{"formula": "pyrochlore Mn2Sc2O7", "xc": "r²SCAN+U", "bulk-to-shear modulus ratio": 1.70, "longitudinal sound velocity [km s⁻¹]": 9.25, "speed of sound (transverse waves) [km s⁻¹]": 5.31, "Debye sound velocity v_D [km s⁻¹]": 5.90, "θ_D [K]": 814, "κ_min [W/(m K)]": 2.4}
{"formula": "Hf2Pd9Ga", "sg": "P4/mmm, tetragonal", "xc": "r2SCAN meta-GGA", "principal component of the electric field gradient at the gallium site [×10²¹ V/m²]": 0.26, "asymmetry parameter η of the Ga EFG tensor": 0.00, "abs(C_Q) for Ga [MHz]": 1.09, "highest-frequency Ga NQR line [MHz]": 0.547}
{"formula": "TaRh2", "sg": "Pnma, orthorhombic", "xc": "r2SCAN meta-GGA", "shortest Ta–Rh distance [Å]": 2.60}
{"formula": "Cu6AuZn5", "sg": "Immm, orthorhombic", "xc": "r2SCAN meta-GGA", "bare conduction-electron plasma energy E_p [eV]": 7.97, "minimum Drude plasma frequency over polarization directions [eV]": 7.49, "lowest-energy plasmon [eV]": 12.74, "LSPR quality factor −ε′/ε″ (λ = 633 nm)": 5.9, "solar absorptance of an opaque sample [%]": 17, "luminous transmittance T_lum for a 10 nm thin film [%]": 56}